HfO2:Pr (Pca2₁, 6.25% cation-site substitution, 1.56% of O sites vacant for charge balance), all stresses relaxed to zero, one SQS model Hf30Pr2O63, homogeneous (not domain-wall) switching with polar and spacer layers swapped
functional: r²SCAN+rVV10
remark: not checked against measurements; another path to the same state is lower
energy barrier for polarization reversal: 86.4 meV per formula unit